Relaxed structures from a DFT study of Fe on Ga's site at the Ga core of the Lomer edge dislocation in GaAs (F-43m)

They can include metastable forms and reference structures, such as a clean host or a free molecule. Learned potentials proposed many of the starting structures, and made any amorphous part.

The defect in the dipole's cell (As280FeGa279, charge +1, net moment 4 μB), relaxed in r2SCAN:
560
Lattice="19.9079 -20.1493 -2.0116 19.9108 20.1493 1.9971 0 0 16.0337" pbc="T T T"
Ga 19.949 -18.003 -0.008
As 22.042 -16.564 -0.009
As 18.073 -16.511 -0.008
Ga 20.442 -12.25 -0.009
Ga 24.433 -12.284 -0.01
Ga 16.548 -12.142 -0.008
Ga 12.634 -11.977 -0.007
As 26.511 -10.883 -0.01
As 18.534 -10.754 -0.008
As 22.455 -10.813 -0.01
As 10.619 -10.669 -0.006
As 14.641 -10.677 -0.008
Ga 8.632 -6.669 -0.004
Ga 12.605 -6.668 -0.008
Ga 16.509 -6.565 -0.009
Ga 20.375 -6.479 -0.009
Ga 24.384 -6.471 -0.01
Ga 28.472 -6.379 -0.011
Ga 32.585 -6.379 -0.011
As 10.623 -5.357 -0.005
As 6.726 -5.223 -0.002
As 14.519 -5.215 -0.009
As 18.363 -5.035 -0.008
As 22.323 -5.03 -0.009
As 26.36 -4.976 -0.01
As 34.695 -4.976 -0.012
As 30.528 -4.855 -0.011
Ga 9.396 -1.238 -0.004
Ga 11.849 -1.22 -0.005
Ga 5.552 -0.821 -0.001
Fe 15.573 -0.832 -0.007
Ga 19.686 -0.763 -0.007
Ga 1.54 -0.743 -0.001
Ga 23.727 -0.703 -0.009
Ga 37.323 -0.698 -0.014
Ga 27.821 -0.621 -0.01
Ga 33.233 -0.62 -0.013
As 19.553 -19.404 1.997
Ga 18.292 -15.096 1.996
Ga 22.257 -15.142 1.996
As 20.328 -13.672 1.995
As 24.345 -13.737 1.995
As 16.477 -13.518 1.997
Ga 18.536 -9.362 1.996
Ga 22.46 -9.369 1.995
Ga 26.503 -9.394 1.994
Ga 10.619 -9.326 1.997
Ga 14.634 -9.332 1.995
As 8.61 -8.012 2
As 12.633 -8.011 1.995
As 16.584 -7.932 1.996
As 20.476 -7.901 1.996
As 24.467 -7.93 1.995
As 28.514 -7.875 1.994
Ga 10.621 -4.027 1.999
Ga 6.843 -3.861 2.001
Ga 14.403 -3.836 1.981
Ga 18.163 -3.636 2.006
Ga 22.138 -3.602 1.996
Ga 26.226 -3.521 1.994
Ga 34.832 -3.521 1.992
Ga 30.531 -3.362 1.993
As 8.796 -2.512 2
As 12.447 -2.501 2.001
As 5.12 -2.213 2.003
As 16.151 -2.171 1.956
As 20.052 -2.156 2
As 24.061 -2.118 1.996
As 36.993 -2.118 1.99
As 28.226 -2.022 1.994
As 32.83 -2.023 1.992
Ga 8.177 1.913 2.003
Ga 12.997 1.926 1.999
Ga 4.051 2.099 2.004
Ga 17.139 2.072 1.996
Ga 21.185 2.137 1.996
Ga 25.128 2.204 1.996
Ga 35.923 2.207 1.99
Ga 28.792 2.683 1.993
Ga 32.259 2.682 1.992
As 10.597 3.122 2.006
As 6.236 3.469 2.002
As 14.97 3.46 2.002
As 19.077 3.554 1.987
As 23.063 3.631 1.996
As 26.768 3.934 1.993
As 34.282 3.934 1.991
As 30.525 4.28 1.992
Ga 8.599 7.721 2.002
Ga 12.631 7.719 2.001
Ga 16.705 7.86 1.999
Ga 20.696 7.891 1.997
Ga 24.595 8.007 1.995
Ga 28.513 8.174 1.993
As 10.616 9.243 2.001
As 14.629 9.262 2
As 18.685 9.33 1.999
As 22.606 9.39 1.996
As 26.505 9.473 1.995
Ga 24.641 13.585 1.996
Ga 16.765 13.679 1.999
Ga 20.772 13.671 1.998
As 18.824 15.121 1.998
As 22.785 15.111 1.997
Ga 19.949 -18.003 4.001
As 22.042 -16.565 4
As 18.073 -16.511 4
Ga 20.442 -12.25 4
Ga 24.433 -12.284 3.999
Ga 16.548 -12.142 4.001
Ga 12.634 -11.977 4.001
As 26.511 -10.883 3.999
As 18.534 -10.753 4.001
As 22.455 -10.813 3.999
As 10.62 -10.668 4.002
As 14.641 -10.676 4
Ga 8.631 -6.671 4.004
Ga 12.606 -6.662 3.992
Ga 16.504 -6.563 3.998
Ga 20.379 -6.481 4.001
Ga 24.384 -6.47 3.999
Ga 28.473 -6.378 3.998
Ga 32.585 -6.379 3.997
As 10.62 -5.357 4.003
As 6.725 -5.223 4.005
As 14.519 -5.205 3.99
As 18.365 -5.043 4.007
As 22.324 -5.029 4.001
As 26.361 -4.975 3.999
As 34.695 -4.976 3.996
As 30.528 -4.855 3.997
Ga 9.395 -1.233 4.006
Ga 11.827 -1.232 4.009
Ga 5.549 -0.821 4.008
Ga 15.668 -0.824 3.995
Ga 1.538 -0.743 4.008
Ga 19.694 -0.746 4.001
Ga 23.732 -0.7 4
Ga 37.323 -0.698 3.995
Ga 27.823 -0.621 3.998
Ga 33.234 -0.62 3.996
As 7.745 0.53 4.006
As 13.476 0.536 3.997
As 3.674 0.695 4.008
As 17.552 0.689 4.005
As 21.587 0.742 4.001
As 25.625 0.818 4
As 35.43 0.819 3.994
As 29.282 1.346 3.997
As 31.769 1.345 3.996
Ga 10.608 4.642 4.011
Ga 6.401 4.911 4.007
Ga 14.821 4.907 4.005
Ga 18.869 4.989 3.997
Ga 22.848 5.048 4
Ga 26.68 5.307 3.998
Ga 34.373 5.306 3.995
Ga 30.527 5.579 3.996
As 8.577 6.218 4.007
As 12.646 6.214 4.006
As 16.789 6.403 4.003
As 20.804 6.46 3.997
As 24.663 6.629 3.998
As 28.518 6.84 3.997
As 32.537 6.839 3.995
Ga 10.618 10.748 4.005
Ga 14.642 10.754 4.004
Ga 18.685 10.777 4.003
Ga 22.607 10.785 4.001
Ga 26.514 10.819 3.998
As 16.678 12.217 4.003
As 20.669 12.246 4.002
As 24.561 12.215 4
As 12.632 12.273 4.004
Ga 22.981 16.523 4.001
Ga 19.012 16.552 4.002
As 21.094 18.001 4.001
As 19.553 -19.404 6.005
Ga 18.292 -15.095 6.004
Ga 22.258 -15.141 6.004
As 20.328 -13.672 6.004
As 24.346 -13.737 6.003
As 16.477 -13.517 6.005
Ga 18.535 -9.36 6.004
Ga 22.459 -9.369 6.004
Ga 26.502 -9.393 6.003
Ga 10.62 -9.322 6.003
Ga 14.631 -9.331 6.003
As 8.609 -8.012 6.008
As 12.633 -8.005 5.999
As 16.581 -7.93 6.004
As 20.475 -7.901 6.006
As 24.466 -7.929 6.003
As 28.513 -7.875 6.002
Ga 10.609 -4.028 6.009
Ga 6.838 -3.863 6.011
Ga 14.385 -3.86 6.004
Ga 18.162 -3.624 6.004
Ga 22.135 -3.597 6.004
Ga 26.226 -3.52 6.002
Ga 34.832 -3.521 6.001
Ga 30.53 -3.361 6.002
As 8.786 -2.512 6.006
As 12.438 -2.511 6.009
As 5.116 -2.214 6.011
As 16.11 -2.211 6.004
As 20.05 -2.148 6.006
As 24.061 -2.117 6.004
As 36.992 -2.118 5.999
As 28.226 -2.022 6.002
As 32.83 -2.023 6
Ga 8.18 1.912 6.01
Ga 13.037 1.91 6.007
Ga 4.051 2.098 6.012
Ga 17.169 2.096 6.009
Ga 21.191 2.143 6.005
Ga 25.132 2.206 6.004
Ga 35.923 2.207 5.998
Ga 28.793 2.684 6.001
Ga 32.26 2.683 6
As 10.611 3.108 6.009
As 6.238 3.468 6.01
As 14.985 3.463 6.01
As 19.094 3.576 6.007
As 23.068 3.635 6.005
As 26.771 3.936 6.002
As 34.282 3.934 5.999
As 30.527 4.28 6.001
Ga 8.599 7.721 6.011
Ga 12.631 7.719 6.009
Ga 16.706 7.86 6.008
Ga 20.695 7.888 6.004
Ga 24.595 8.007 6.003
Ga 28.513 8.174 6
As 10.616 9.243 6.01
As 14.63 9.262 6.008
As 18.686 9.329 6.007
As 22.605 9.387 6.003
As 26.505 9.473 6.002
Ga 24.64 13.583 6.005
Ga 16.765 13.678 6.008
Ga 20.772 13.67 6.006
As 18.823 15.12 6.006
As 22.784 15.11 6.005
Ga 19.949 -18.003 8.009
As 22.042 -16.565 8.008
As 18.073 -16.511 8.008
Ga 24.433 -12.285 8.007
Ga 20.441 -12.249 8.008
Ga 16.547 -12.14 8.009
Ga 12.633 -11.975 8.01
As 26.511 -10.883 8.006
As 18.533 -10.752 8.009
As 22.455 -10.814 8.007
As 10.622 -10.663 8.011
As 14.64 -10.675 8.008
Ga 8.629 -6.672 8.014
Ga 12.599 -6.671 8.008
Ga 16.502 -6.562 8.008
Ga 20.373 -6.476 8.008
Ga 24.382 -6.469 8.007
Ga 28.472 -6.378 8.006
Ga 32.584 -6.379 8.005
As 10.616 -5.361 8.012
As 6.723 -5.224 8.014
As 14.507 -5.221 8.008
As 18.358 -5.035 8.008
As 22.322 -5.027 8.008
As 26.36 -4.975 8.007
As 34.695 -4.976 8.005
As 30.528 -4.855 8.006
Ga 9.392 -1.237 8.012
Ga 11.825 -1.238 8.013
Ga 5.548 -0.822 8.015
Ga 15.67 -0.816 8.009
Ga 1.538 -0.743 8.016
Ga 19.693 -0.743 8.009
Ga 23.732 -0.699 8.008
Ga 37.323 -0.698 8.003
Ga 27.823 -0.62 8.006
Ga 33.234 -0.62 8.004
As 7.745 0.529 8.014
As 13.476 0.529 8.013
As 3.674 0.695 8.016
As 17.553 0.692 8.011
As 21.587 0.744 8.009
As 25.625 0.818 8.008
As 35.43 0.819 8.002
As 29.283 1.346 8.005
As 31.77 1.345 8.005
Ga 10.613 4.635 8.013
Ga 6.402 4.911 8.014
Ga 14.823 4.908 8.013
Ga 18.877 5.002 8.012
Ga 22.851 5.051 8.01
Ga 26.682 5.309 8.007
Ga 34.373 5.307 8.003
Ga 30.528 5.58 8.005
As 8.58 6.215 8.014
As 12.648 6.213 8.013
As 16.791 6.405 8.013
As 20.81 6.468 8.012
As 24.666 6.631 8.008
As 28.52 6.842 8.006
As 32.537 6.84 8.003
Ga 10.618 10.748 8.013
Ga 14.642 10.753 8.013
Ga 18.685 10.776 8.012
Ga 22.605 10.781 8.01
Ga 26.513 10.818 8.006
As 16.678 12.217 8.012
As 20.668 12.245 8.01
As 24.559 12.212 8.009
As 12.632 12.273 8.013
Ga 22.978 16.523 8.01
Ga 19.011 16.552 8.011
As 21.091 18.001 8.009
As 19.553 -19.404 10.013
Ga 18.291 -15.095 10.012
Ga 22.257 -15.142 10.012
As 20.328 -13.672 10.012
As 24.345 -13.737 10.011
As 16.476 -13.517 10.013
Ga 18.535 -9.36 10.013
Ga 22.459 -9.369 10.011
Ga 26.503 -9.393 10.01
Ga 10.62 -9.323 10.018
Ga 14.631 -9.331 10.013
As 8.609 -8.012 10.019
As 12.633 -8.006 10.018
As 16.581 -7.93 10.012
As 20.475 -7.901 10.011
As 24.467 -7.929 10.01
As 28.513 -7.875 10.01
Ga 10.611 -4.028 10.015
Ga 6.838 -3.862 10.019
Ga 14.386 -3.86 10.012
Ga 18.162 -3.624 10.013
Ga 22.135 -3.597 10.012
Ga 26.226 -3.52 10.011
Ga 34.832 -3.521 10.009
Ga 30.53 -3.361 10.01
As 8.787 -2.513 10.016
As 12.438 -2.512 10.017
As 5.116 -2.214 10.019
As 16.11 -2.211 10.014
As 20.05 -2.148 10.013
As 24.061 -2.117 10.012
As 36.992 -2.118 10.007
As 28.226 -2.023 10.011
As 32.83 -2.023 10.009
Ga 8.18 1.911 10.017
Ga 13.036 1.91 10.018
Ga 4.052 2.098 10.02
Ga 17.168 2.095 10.013
Ga 21.191 2.142 10.014
Ga 25.131 2.206 10.013
Ga 35.923 2.207 10.006
Ga 28.793 2.684 10.01
Ga 32.26 2.683 10.009
As 10.611 3.108 10.017
As 6.238 3.468 10.018
As 14.985 3.462 10.018
As 19.093 3.575 10.018
As 23.068 3.635 10.015
As 26.771 3.936 10.01
As 34.282 3.934 10.008
As 30.527 4.28 10.009
Ga 8.599 7.721 10.016
Ga 12.631 7.719 10.017
Ga 16.706 7.86 10.018
Ga 20.695 7.888 10.02
Ga 24.596 8.007 10.013
Ga 28.515 8.178 10.009
As 10.616 9.243 10.017
As 14.63 9.262 10.017
As 18.686 9.329 10.018
As 22.605 9.388 10.017
As 26.505 9.474 10.012
Ga 24.639 13.583 10.013
Ga 16.765 13.678 10.016
Ga 20.771 13.67 10.015
As 18.823 15.12 10.015
As 22.783 15.11 10.013
Ga 19.949 -18.003 12.017
As 22.042 -16.565 12.016
As 18.072 -16.511 12.017
Ga 20.442 -12.25 12.016
Ga 24.433 -12.284 12.015
Ga 16.548 -12.141 12.017
Ga 12.633 -11.977 12.019
As 26.511 -10.883 12.014
As 18.534 -10.753 12.017
As 22.455 -10.813 12.015
As 10.619 -10.668 12.02
As 14.64 -10.676 12.017
Ga 8.632 -6.67 12.023
Ga 12.607 -6.663 12.024
Ga 16.504 -6.564 12.017
Ga 20.378 -6.481 12.015
Ga 24.384 -6.47 12.015
Ga 28.472 -6.378 12.014
Ga 32.584 -6.379 12.014
As 10.621 -5.358 12.021
As 6.727 -5.221 12.025
As 14.518 -5.207 12.025
As 18.364 -5.043 12.011
As 22.324 -5.029 12.015
As 26.36 -4.975 12.015
As 34.695 -4.976 12.013
As 30.528 -4.855 12.014
Ga 9.395 -1.233 12.018
Ga 11.828 -1.233 12.016
Ga 5.548 -0.822 12.022
Ga 15.666 -0.825 12.023
Ga 1.538 -0.743 12.024
Ga 19.692 -0.746 12.018
Ga 23.731 -0.7 12.016
Ga 37.323 -0.698 12.011
Ga 27.822 -0.621 12.015
Ga 33.234 -0.62 12.013
As 7.745 0.53 12.021
As 13.475 0.537 12.03
As 3.674 0.695 12.024
As 17.55 0.688 12.018
As 21.586 0.742 12.018
As 25.624 0.818 12.017
As 35.429 0.819 12.011
As 29.282 1.346 12.014
As 31.769 1.345 12.013
Ga 10.607 4.642 12.016
Ga 6.4 4.911 12.022
Ga 14.82 4.906 12.021
Ga 18.868 4.988 12.028
Ga 22.848 5.048 12.02
Ga 26.681 5.308 12.014
Ga 34.373 5.307 12.012
Ga 30.527 5.58 12.013
As 8.576 6.218 12.02
As 12.646 6.214 12.021
As 16.789 6.403 12.023
As 20.804 6.459 12.027
As 24.663 6.63 12.018
As 28.518 6.842 12.013
As 32.536 6.84 12.011
Ga 10.618 10.748 12.021
Ga 14.642 10.754 12.021
Ga 18.685 10.778 12.021
Ga 22.608 10.785 12.02
Ga 26.514 10.819 12.017
As 16.678 12.217 12.021
As 20.668 12.246 12.019
As 24.561 12.215 12.018
As 12.632 12.273 12.021
Ga 22.978 16.523 12.018
Ga 19.011 16.552 12.019
As 21.091 18.001 12.017
As 19.554 -19.404 14.022
Ga 18.292 -15.096 14.021
Ga 22.257 -15.142 14.02
As 20.328 -13.672 14.02
As 24.345 -13.737 14.019
As 16.477 -13.518 14.022
Ga 18.536 -9.362 14.021
Ga 22.459 -9.369 14.02
Ga 26.503 -9.394 14.019
Ga 10.619 -9.326 14.024
Ga 14.633 -9.333 14.021
As 8.61 -8.012 14.027
As 12.633 -8.011 14.023
As 16.584 -7.932 14.021
As 20.475 -7.901 14.021
As 24.467 -7.93 14.019
As 28.513 -7.875 14.019
Ga 10.623 -4.027 14.024
Ga 6.845 -3.859 14.03
Ga 14.404 -3.838 14.032
Ga 18.162 -3.636 14.011
Ga 22.137 -3.603 14.02
Ga 26.225 -3.521 14.019
Ga 34.832 -3.521 14.017
Ga 30.53 -3.362 14.018
As 8.8 -2.511 14.022
As 12.449 -2.501 14.025
As 5.121 -2.212 14.028
As 20.05 -2.155 14.019
As 24.06 -2.118 14.02
As 36.993 -2.118 14.016
As 28.225 -2.023 14.019
As 32.83 -2.023 14.017
Ga 8.177 1.913 14.024
Ga 12.993 1.926 14.027
Ga 4.051 2.099 14.028
Ga 17.136 2.069 14.028
Ga 21.184 2.136 14.023
Ga 25.128 2.205 14.021
Ga 35.923 2.207 14.015
Ga 28.792 2.683 14.018
Ga 32.259 2.682 14.017
As 10.595 3.122 14.02
As 6.237 3.469 14.026
As 14.968 3.458 14.026
As 19.075 3.552 14.038
As 23.063 3.631 14.024
As 26.768 3.935 14.019
As 34.281 3.934 14.016
As 30.525 4.28 14.017
Ga 8.599 7.721 14.025
Ga 12.63 7.719 14.025
Ga 16.705 7.86 14.026
Ga 20.696 7.891 14.025
Ga 24.595 8.007 14.021
Ga 28.513 8.175 14.018
As 10.616 9.244 14.026
As 14.629 9.262 14.025
As 18.685 9.33 14.025
As 22.606 9.39 14.023
As 26.505 9.473 14.021
Ga 24.642 13.586 14.022
Ga 16.765 13.679 14.025
Ga 20.772 13.671 14.023
As 18.823 15.121 14.023
As 22.785 15.111 14.022
As 16.15 -2.172 14.065
As 7.753 0.532 16.03
As 13.483 0.578 16.031
As 17.505 0.619 16.031
As 3.677 0.696 16.033
As 21.576 0.736 16.026
As 25.62 0.817 16.025
As 35.43 0.819 16.019
As 29.281 1.346 16.022
As 31.769 1.345 16.021
Ga 10.607 4.642 16.03
Ga 6.4 4.911 16.031
Ga 14.82 4.904 16.03
Ga 18.871 4.995 16.028
Ga 22.848 5.049 16.027
Ga 26.68 5.307 16.023
Ga 34.373 5.306 16.02
Ga 30.527 5.579 16.021
As 8.576 6.218 16.03
As 12.646 6.213 16.03
As 16.788 6.403 16.03
As 20.806 6.463 16.028
As 24.663 6.629 16.025
As 28.518 6.84 16.022
As 32.537 6.839 16.02
Ga 10.618 10.748 16.03
Ga 14.642 10.754 16.029
Ga 18.685 10.778 16.029
Ga 22.607 10.785 16.027
Ga 26.514 10.819 16.025
As 16.678 12.218 16.029
As 20.669 12.246 16.027
As 24.561 12.215 16.026
As 12.632 12.273 16.03
Ga 22.981 16.523 16.026
Ga 19.012 16.553 16.027
As 21.094 18.001 16.026
